ωB97X-D3(BJ) predicts that the IrCl(CO)3 + SiH2Cl2 → IrH(CO)3 + SiHCl3 TS (ligand exchange, gas phase) (reaction step 2 of 2 on the singlet potential energy surface) has a separation of the silicon and chlorine atoms between which the reaction forms a bond of 2.20 angstrom and a Si-Cl Mayer bond order (bond formed by the reaction) of 0.86.
r2SCAN ΔSCF on HSE06 geometries predicts that a Hf atom (bonded to 4 O at 1.92 to 2.27 Å and 1 Si at 2.81 Å; 2.0 Å from the defect's centre; 1.6 Å into the amorphous HfSiO4 from the interface) at an O vacancy (charge 0; 2.8 Å into the amorphous HfSiO4 from the interface) in a stack of HfSiO4 on (001)-oriented Si (remark: atoms' shifts narrowly missed their lab check; one small model of the interface; includes a wider rearrangement of the stack; atoms move off their sites; without the defect, a final state kept from drawing electrons into an empty level; the frozen core made Hf's shifts 21% too large in test molecules) has a Hf 4f core-level shift relative to the same atom in the defect-free structure of -0.65 eV.
HSE06 on r2SCAN geometries gives an O atom (bonded to 1 In and 3 Ga; 3.37 Å from the defect) at an O vacancy holding one H (charge -1; as H on metal; the missing O was bonded to 1 In, 2 Ga and 1 Zn; nearest metals In at 1.6 Å, Ga at 2.0 Å, Ga at 2.1 Å, Zn at 2.7 Å and Ga at 3.5 Å) in amorphous In-Ga-Zn oxide (In:Ga:Zn = 2:3:1) (remark: such values missed their lab check; a learned potential made the glass; it may ionize in a larger cell; metals trap two of the electrons, and in HSE06 such forms are almost never as stable as charge +1; the sign means little, as η is near 1) a nuclear quadrupole coupling constant C_Q of ¹⁷O of -2.25 MHz.
HISS + transition-state theory with r2SCAN prefactors gives interstitial H in amorphous Sn-Zn-O with an Sn/Zn atomic ratio of 1/2 (mean across samples) (remark: a learned potential made the glass; the activation energy is too high, to judge by measurements on In-Ga-Zn oxides) a lg(D / cm² s⁻¹) at 100 °C for q = +1 of -18.3, a lg(D / cm² s⁻¹) at 200 °C for q = +1 of -14.7, a lg(D / cm² s⁻¹) at 300 °C for q = +1 of -12.4 and a lg(D / cm² s⁻¹) at 400 °C for q = +1 of -10.7.
r2SCAN on HSE06 geometries predicts that Nb on Zr's site next to a vacancy of O in monoclinic ZrO2 [P21/c] (charge 0, spin 1/2, on the O site with 4 Zr at a mean 2.21 Å, about C1 symmetry, nucleus: Nb with 6 O at 2.04 to 2.26 Å, part of the defect and with the most spin) has a site spin magnetisation (Voronoi-cell integration) of 0.740 electrons.
DFT-HSE06 gives a C dangling bond (backed by three Si, a C adatom over a second-layer C) with added NH2 near the interface of SiO2 on the polar faces of 4H-SiC (0.4 Å inside the amorphous SiO2 layer from interface 1, which it forms with the Si face ((0001)) of 4H-SiC) (remark: one site in one model; a lower structure may be missing; the passivant also bonds to other atoms; the defect moves or rebonds away from this site; this method missed its lab check) a (+2/+1) charge transition level above the VBM of 4H-SiC of 1.09 eV.
DFT-r2SCAN predicts that Ga on Al's site next to a vacancy of O in α-Al2O3 [R-3c] (net spin 0 μB at charge 0 and 1 μB at charge -1) (remark: this method missed its lab check) has an acceptor ionization energy (-/0) of 6.33 eV and a (-/0) level's depth below the conduction band minimum of 0.82 eV.
DFT-r2SCAN predicts that a Zr atom occupying an Y lattice site in cubic O3Y2 [Ia-3] (Y site, CN = 6 (O), d_avg = 2.28 Å, M = 0 μB (q = +1), 1 μB (q = 0), metastable at q = +1) (remark: this method missed its lab check) has a (0/+) level relative to the valence band maximum of 4.26 eV and a donor ionization energy (0/+) of 0.41 eV.